(dimethylamino)trimethylsilane adsorbed on amorphous TiO2 with 4.1 OH per nm² (1.46 nm² cell, gas at 10 Pa) was studied in transition-state theory on r²SCAN+rVV10 (remark: not checked against measurements; one patch of a glass that a learned potential made), where its log10 of the equilibrium fractional coverage of the molecular (non-dissociated) precursor state at 250 °C, ignoring its reactions equals -4.4.

Mo(C6H6)2 adsorbed on a full inhibitor layer of (dimethylamino)trimethylsilane (bound by SiMe3(NMe2) + H* → SiC3H9* + C2H7N; 2.8 per nm²), less one molecule per cell, on a-SiO2 (4.1 OH/nm²) (1.45 nm² cell, gas at 10 Pa) was studied in transition-state theory on rev-vdW-DF2//r²SCAN+rVV10 (remark: not checked against measurements; a structure isn't fully relaxed; one patch of a glass that a learned potential made; the slab has a lower form; with estimated vibrations), where its log10 of the equilibrium fractional coverage of the molecular (non-dissociated) precursor state at 250 °C, ignoring its reactions equals -7.2.

Si2H6 adsorbed on a-Al2O3 (7.2 OH/nm²) (1.11 nm² cell, gas at 10 Pa) was studied in transition-state theory on HSE06-D3(BJ)//r²SCAN+rVV10 (remark: not checked against measurements; includes a surface proton's move; one patch of a glass that a learned potential made; the slab has a lower form), where its log10 of the equilibrium fractional coverage of the molecular (non-dissociated) precursor state at 250 °C, ignoring its reactions equals -5.3.

Benzotriazole adsorbed on bare W(110) (1.13 nm² cell, gas at 10 Pa) was studied in transition-state theory on rev-vdW-DF2//r²SCAN+rVV10 (remark: this method missed its lab check on desorption), where its log10 of the equilibrium fractional coverage of the molecular (non-dissociated) precursor state at 250 °C, ignoring its reactions equals 0.0.

MoCl5 adsorbed on a full inhibitor layer of ethanol (bound by EtOH + OH* → C2H5O* + H2O; 5.9 per nm²), less one molecule per cell, on a-HfO2 (6.7 OH/nm²) (1.19 nm² cell, gas at 10 Pa) was studied in transition-state theory on HSE06-D3(BJ)//r²SCAN+rVV10 (remark: not checked against measurements; its electronic state is in doubt; one patch of a glass that a learned potential made; the adsorbed precursor has a lower state, perhaps behind a barrier; with estimated vibrations), where its log10 of the equilibrium fractional coverage of the molecular (non-dissociated) precursor state at 400 °C, ignoring its reactions equals -7.8.

Within transition-state theory on rev-vdW-DF2//r²SCAN+rVV10, HfCl4 adsorbed on a full inhibitor layer of isopropanol (bound by iPrOH → C3H7O* + ½ H2; 3.8 per nm²), less one molecule per cell, on bare Ru(0001) slab (1.57 nm² cell, gas at 10 Pa) (remark: not checked against measurements; the inhibitors move aside, over an unknown barrier; with estimated vibrations) is found to have a log10 of the equilibrium fractional coverage of the molecular (non-dissociated) precursor state at 250 °C, ignoring its reactions of 0.0.

Within transition-state theory on optB88-vdW//r²SCAN+rVV10, MoO2Cl2 adsorbed on a full inhibitor layer of hexamethyldisilazane (bound by SiMe3(NHSiMe3) → SiC3H10N* + SiC3H9*; 1.3 per nm²) on bare Mo(110) (1.54 nm² cell, gas at 10 Pa) (remark: not checked against measurements; the adsorbed precursor is ionized, so this holds only at about one per cell; with estimated vibrations) is found to have a log10 of the equilibrium fractional coverage of the molecular (non-dissociated) precursor state at 400 °C, ignoring its reactions of -8.4.

Trimethoxy(propyl)silane adsorbed on bare Cu(111) slab (1.48 nm² cell, gas at 10 Pa) was studied in transition-state theory on optB88-vdW//r²SCAN+rVV10 (remark: not checked against measurements), where its log10 of the equilibrium fractional coverage of the molecular (non-dissociated) precursor state at 250 °C, ignoring its reactions equals -4.7.

Within transition-state theory on rev-vdW-DF2//r²SCAN+rVV10, tetrakis(dimethylamido)molybdenum adsorbed on TiN(111) capped by 1 ML O in the next-layer N positions, with one in three O bearing H (0.93 nm² cell, gas at 10 Pa) (remark: not checked against measurements; a lower, reacted state exists) is found to have a log10 of the equilibrium fractional coverage of the molecular (non-dissociated) precursor state at 250 °C, ignoring its reactions of -4.9.

MoO2Cl2 adsorbed on a full inhibitor layer of benzenethiol (bound by PhSH + NH2* → C6H5S* + NH3; 3.4 per nm²), less one molecule per cell, on amorphous Si3N4 with 4.3 NH2 and 4.3 NH per nm² (1.16 nm² cell, gas at 10 Pa) was studied in transition-state theory on r²SCAN+rVV10 (remark: not checked against measurements; one patch of a glass that a learned potential made; the slab has a lower form; with estimated vibrations), where its log10 of the equilibrium fractional coverage of the molecular (non-dissociated) precursor state at 400 °C, ignoring its reactions equals -5.1.

Within transition-state theory on HSE06-D3(BJ)//r²SCAN+rVV10, (cyclopentadienyl)trimethoxohafnium adsorbed on Si(100)-(2×1) with two H per dimer, one on each dimer atom (1.18 nm² cell, gas at 10 Pa) (remark: not checked against measurements) is found to have a log10 of the equilibrium fractional coverage of the molecular (non-dissociated) precursor state at 250 °C, ignoring its reactions of -9.6.

Within transition-state theory on r²SCAN+rVV10, bis(ethylcyclopentadienyl)ruthenium adsorbed on a full inhibitor layer of butanethiol (bound by BuSH + OH* → C4H9S* + H2O; 5.6 per nm²) on Cu2O(100) with 5.6 bridging OH per nm² (a model of copper's native oxide) (1.43 nm² cell, gas at 10 Pa) (remark: not checked against measurements; crowded by its periodic images; with estimated vibrations) is found to have a log10 of the equilibrium fractional coverage of the molecular (non-dissociated) precursor state at 250 °C, ignoring its reactions of -10.1.